Calculated properties

## Sr3Zn2Ga (No. 164)
TM results
calculated energy gap: 0.00 eV

## W2Co (I4/mcm), (101) surface, 3.7 Å film
AM05 results
calculated energy gap: 0.00 eV